DFT results

Formula  System  Method  Remark  Result
RuO(Me-amd)* → Ru(Me-amd)* + O* on Ru(10-11)  Me-amd: N,N'-dimethylacetamidinate  RPBE//rev-vdW-DF2  this method puts whole depositions too far uphill  ΔE of reaction with adsorbates at infinite separation -0.04 eV
H-covered Ge(001)-2×1  reaction Sn (second layer) + Ge (top layer) → Sn (top layer) + Ge (second layer) (direct exchange between the top two layers; the two bonded atoms swap places directly, with no adatom or vacancy to help), 2.56 nm² cell  RPBE//r2SCAN+rVV10  not checked against measurements  reaction energy (negative = exothermic) -0.02 eV
the reaction CCH2CH2CH(O)CHC* → CCHCH2CH(O)CHC* + H* on W(110)  -  RPBE//rev-vdW-DF2  not checked against measurements  ΔE of reaction with adsorbates at infinite separation -0.24 eV
a-SiO2 slab with 4.1 surface OH per nm²  reaction [CHO2]* + Mo(CO)6 → [CHO2]Mo(CO)5* + CO at a full inhibitor layer of HCOOH (bound by HCOOH + OH* → CHO2* + H2O; 4.1 per nm²), less one molecule per cell,, 1.45 nm² periodic slab model  HSE06-D3(BJ)//r2SCAN+rVV10  not checked against measurements; one patch of a glass that a learned potential made; the slab has a lower form  final-state energy with products adsorbed, relative to reactants at infinite separation 0.07 eV; overall reaction energy, separated reactants to separated products 0.25 eV